First-principles data

Task: estimate the PBE0-D3(BJ)/SMD//B3LYP-D4 with no outer waters result for the substitution equilibrium [Ir(H2O)6]³⁺ + Cl⁻ ⇄ [IrCl(H2O)5]²⁺ + H2O in aqueous medium (remark: the same calculation in ωB97M-V/SMD missed its lab check; the method's mean absolute error on like measurements is 8.8 log units; a structure keeps a stray imaginary mode).
Answer: decadic logarithm of the complexation constant at 25 °C 17.4

Task: estimate the r²SCAN result for an O atom (bonded to 4 In; 2.65 Å from the defect) at an O vacancy holding two H (charge +2; as one H on metal and a hydroxyl; the missing O was bonded to 3 In and 1 Ga; nearest metals In at 2.2 Å, In at 2.2 Å, In at 2.3 Å, Ga at 2.4 Å and In at 3.1 Å) in amorphous In-Ga-Zn-O (In:Ga:Zn = 4:1:1) (remark: not checked against measurements; a learned potential made the glass; without the cell's charged background, about 0.2 eV higher per unit of positive charge; with the core hole its sign may differ).
Answer: initial-state O 1s binding energy relative to the average for oxygen in the defect-free film 0.19 eV and initial-state O 1s core-level binding energy shift relative to the same atom in the defect-free structure 0.47 eV

Task: estimate the rev-vdW-DF2//PBE0-D3(BJ) result for the gas-phase reaction CH3CHCO → CH2CHCO + H (remark: not checked against measurements).
Answer: molar enthalpy of reaction at 298 K 364.9 kJ/mol

Task: estimate the r²SCAN-D4//ωB97X-D3(BJ) result for gaseous HiPr-amd (name: N,N'-diisopropylacetamidine).
Answer: adiabatic IE 7.35 eV

Q: What does DD-r²SCAN + one-dimensional multiphonon theory with HSE06 coupling give for Ag on Ga's site in beta-Ga2O3 (C2/m) (on the Ga site with 6 O neighbours at a mean 2.00 Å, net spin 1 μB at charge -1 and 0 μB at charge -2) (remark: depends on where the coupling is taken; such values missed their lab check badly, and real capture can be far faster)?
A: The electron capture cross section by direct multiphonon emission at 300 K for the defect in charge state -1 is 7.3e-17 cm².

Task: estimate the DD-RSH-CAM + a hydrogenic model with r²SCAN's band mass result for interstitial Ta in galena (PbS) (Fm-3m) (remark: a lower state may be missing; spin-orbit coupling matters here, and is left out; less sure for a partly filled d or f shell; this method missed its lab check).
Answer: (+/0) defect level above the top of the valence band 0.59 eV and (+/0) defect level below the bottom of the conduction band 0.00 eV

Task: estimate the r²SCAN result for an O atom (bonded to 2 Ga and 1 Zn; 2.89 Å from the defect) at interstitial H (charge -1; as a hydroxyl; nearest metals Ga at 2.3 Å, In at 2.7 Å, Ga at 2.9 Å, In at 2.9 Å and Ga at 2.9 Å) in amorphous In-Ga-Zn oxide (In:Ga:Zn = 2:2:1) (remark: such values missed their lab check; a learned potential made the glass; metals trap two of the electrons, and in HSE06 such forms are almost never as stable as charge +1).
Answer: ¹⁷O C_Q 5.90 MHz and quadrupolar asymmetry parameter η_Q 0.35

Q: What does HSE06 on r²SCAN geometries give for an O atom (bonded to 3 Ga; 3.09 Å from the defect) at interstitial H (charge -1; as a hydroxyl; nearest metals Ga at 2.3 Å, Ga at 2.6 Å, Ga at 2.7 Å, In at 2.8 Å and Ga at 3.1 Å) in In-Ga-O in the amorphous phase (In:Ga at. ratio 1:2) (remark: such values missed their lab check; a learned potential made the glass; metals trap two of the electrons, and in HSE06 such forms are almost never as stable as charge +1; includes a lasting rearrangement of the glass)?
A: The ¹⁷O C_Q is 4.26 MHz.